When monoclinic ordered In0.8Ga0.2N (P21) is calculated with DFT-HSE06, the n-type Fermi surface complexity factor N_v*K* from HSE06 is 0.9, the m_e* (HSE06, lightest direction) is 0.10 m_0, the HSE06 conduction-band effective mass in the heavy-mass direction is 0.11 m_0, the assured HSE06 conduction-band complexity factor is 0.9, the assured conduction-band density of states effective mass at the HSE06 level is 0.10 m_0 and the min[E_CB2(k) − E_CB1(k)] for k near the CBM (HSE06, up to 5 eV) is 3.02 eV.